Calculated properties

formula	space group	system	functional	remark	surface energy γ [J m⁻²]
CaLaMgTaO6	P21	(010) surface	r²SCAN	-	1.4
HoNiCu4	P-6m2	(11-21) surface, no spin	GGA-PBEsol	-	1.7
SbAs3Te6 (401)	Cm	-	r2SCAN+D4	-	0.2
Hf2Cr2C3 (31-1)	C2/m	-	r²SCAN	-	1.9
Zn2InGaO5 (10-10)	P6_3/mmc	-	r²SCAN	-	1.1
trirutile magnesium bismuthate (201)	-	-	r²SCAN	-	1.0
V3Mo3Si2 (10-11)	R32	-	r²SCAN	-	3.0
NbSbO5	Cc	(111) surface	r²SCAN	may be polar	0.9
BaCu2O2	I41/amd	(001) surface	r2SCAN+rVV10	-	0.9
Na5YO4	Immm	(011) surface	r²SCAN	may be polar	0.7
Hf2NbAl (001)	P4/mmm	-	r²SCAN	-	1.8
Fe4Co3 (10-17)	R-3m	-	r²SCAN	-	2.6
ThPtGa (11-21)	P-62m	-	r²SCAN	-	1.3
Pd3Ge4 (10-17)	R-3m	-	GGA-PBEsol	-	0.9
CdAl4As4S (100)	Imm2	-	r²SCAN	-	0.8
Ti5GeSi2 (103)	I4/mcm	-	r²SCAN	-	2.1
CoGa4Al (112)	I4/mcm	ISPIN = 1	r²SCAN	-	1.1
Ca2BeN2 (110)	I4/mmm	-	r²SCAN	-	0.8
Tc4Al11 (001)	P-1	-	r²SCAN	-	1.9
Fe8Co2Si (101)	C2/m	-	r²SCAN	-	2.5
CsCl-type ZrZn (221)	-	-	r2SCAN+rVV10	-	2.2
TbFeO3	Pnma	(120) surface	r2SCAN+U	-	1.6
Fe5Ge2 (110)	C2/m	-	r²SCAN	-	1.4
Cd5TeS4 (130)	I-4	-	r²SCAN	-	0.5
Zr3N2 (11-23)	R-3c	-	r2SCAN+rVV10	-	2.2
V3Re (331)	Fm-3m	-	r²SCAN	-	3.1
Sc2AlB2	Cmmm	(010) surface	r²SCAN	-	1.6
Mg3WO6	P21/c	(110) surface	r²SCAN	-	1.3
Mg5Ru (001)	C2/m	-	r²SCAN	-	0.8
scheelite-type calcium molybdate (114)	-	-	r²SCAN	-	0.7
germanium diselenide (GeSe2)	P-3m1	(11-21) face	r2SCAN+rVV10	-	0.3
Sr2La2MgSn3O12 (001)	P1	-	r²SCAN	-	1.4